DFT results

compound, space group, functional, result
Pb5S2I6, #12, r²SCAN+rVV10, single-crystal elastic constant C44 10.7 GPa; single-crystal elastic constant C55 14.4 GPa; single-crystal elastic constant C66 14.9 GPa; single-crystal elastic constant C15 1.3 GPa; single-crystal elastic constant C25 0.8 GPa; single-crystal elastic constant C35 2.8 GPa
Y3Pd2Zn3, #189, DFT-r2SCAN, yttrium electric field gradient (Vzz) 5.39 ×10²¹ V/m²; yttrium electric field gradient (EFG) asymmetry parameter 0.51; palladium electric field gradient (Vzz) 13.7 ×10²¹ V/m²; palladium electric field gradient (EFG) asymmetry parameter 0.00; magnitude of e²qQ/h at the Pd site 218 MHz; highest zero-field quadrupole resonance frequency of the Pd nuclei 65.5 MHz
SrY2Ni4Ga2, #12, DFT-r2SCAN, hyperbolic bandwidth 0.00 eV; average interband dielectric loss factor ε″ over the 800–2500 nm band 38
CaAl, #139, DFT-r2SCAN, σ_abs/V for a small spherical nanoparticle in water at λ = 400–700 nm 23 μm²/μm³; σ_abs/V for a small spherical nanoparticle in water at λ = 700–1350 nm 4.8 μm²/μm³
CsCu2AtCl2, #11, r²SCAN+rVV10 shifted to the HSE06 gap, n∞ 2.01; electronic part of the relative permittivity (εel) 4.03; 589 nm refractive index 2.08; optical birefringence (λ → ∞) 0.106; birefringence (λ = 589 nm) 0.142; νd 18
YRuGe2, #71, DFT-r2SCAN, mean atoms-in-molecules (AIM) charge on Y 1.71 e; mean atoms-in-molecules (AIM) charge on Ru -0.95 e; mean atoms-in-molecules (AIM) charge on Ge -0.38 e
K2MgHfTe4, #10, r²SCAN + SOC, r2SCAN gap with SOC 0.44 eV
C6H8N2O3, #2, r²SCAN+rVV10, avg. Bader vol. (C) 7.7 Å^3; avg. Bader vol. (H) 5.4 Å^3; avg. Bader vol. (O) 15.5 Å^3; avg. Bader vol. (N) 15.8 Å^3